## InP (110) surface, 18.7-Å-thick slab
mBEEF results
remark: doubtful: it includes the strain energy of another functional's geometry
surface energy: 0.7 J/m2
expt.: surface energy = 0.86 J/m² (single crystal, (110) face, indentation bend fracture)